First-principles data

| Compound | Space group | System | Functional | Remark | Result |
|---|---|---|---|---|---|
| MoSi₂ | I4/mmm | (001) cleavage through a layer of interstitial B, C11b structure with 2.44 B atoms per nm² (equivalently 1 per 4 2D primitive cells), neutral cell, separation between planes 1.33 Å apart, both faces terminated by Si, relaxed fracture surface with B on it | r2SCAN | - | net Bader charge of boron -1.66 e; minimum B-Si distance 1.864 Å; signed perpendicular distance Δz of B above the outermost atom of the host 0.38 Å |
| hexagonal BN | - | O–O complex (O_N–O_N), at the measured lattice, charge 0, atom: B with 1 O at 1.36 Å, 1 N at 1.51 Å and 1 B at 1.70 Å, 1.4 Å from the defect | r2SCAN | - | QTAIM atomic charge of B in the ground state 1.54 e; Δq_Bader(B) relative to the pristine bulk -0.68 e |
| B_Ta substitutional defect in amorphous Cu₅₀Ta₅₀ | - | averaged over sites | r2SCAN | a learned potential made the glass | QB(B) -1.26 e; volume enclosed by the zero-flux surfaces around B 11.9 Å³; local moment on the B atom 0 μ_B; distance from B to its nearest neighbor 2.22 Å |
| Al₂O₃(0001) (α phase, clean surface) | - | B atom (bonded to 3 C, and to O of the surface) of intact adsorbed BMe3, coverage = 0.73/nm2 | r²SCAN on r²SCAN+rVV10 geometries | - | atoms-in-molecules (AIM) charge on B in the ground state 1.99 e; Bader charge of B with the core hole (hole charge included) 0.35 e; increase in the adsorbate's Bader electron population with the core hole (an overestimate of the charge transfer) 0.42 |
| B_W substitutional defect in amorphous W₂C | - | averaged over sites | r2SCAN | a learned potential made the glass | QB(B) 0.40 e; volume enclosed by the zero-flux surfaces around B 7.0 Å³; local moment on the B atom 0 μ_B; distance from B to its nearest neighbor 1.75 Å |
| single B atom inserted into amorphous Ta₂N | - | in one cell, at the most stable site, with nearby atoms Ta 2.30, Ta 2.33, Ta 2.40, Ta 2.42, Ta 2.43, Ta 2.44, Ta 2.56, Ta 2.62 Å away | r2SCAN | a most stable site has a host atom moved to another place, and a lower one may have been missed; a learned potential made the glass | QTAIM charge on B -1.62 e; estimated partial volume per B atom 7.0 Å³; maximum atomic displacement in the host (occurring for N) 4.02 Å |
| fluorinated wurtzite ZnO(10-10) with 11.9 F per nm² | - | B atom (in B2H6; bonded to 4 H) of reacted B2H6 (rearranged), coverage = 0.75/nm2 | r²SCAN on r²SCAN+rVV10 geometries | the surface is metastable, as it has a lower form; other products may be lower | atoms-in-molecules (AIM) charge on B in the ground state 1.78 e; Bader charge of B with the core hole (hole charge included) 0.03 e; increase in the adsorbate's Bader electron population with the core hole (an overestimate of the charge transfer) 0.27 |
| NbSi₂ | P6₂22 | B in an interstitial position, B at its preferred site, with 4 Si and 4 Nb in its coordination shell | r2SCAN | - | net Bader charge of boron -2.14 e; boron atomic volume V from Bader partitioning 12.9 Å³ |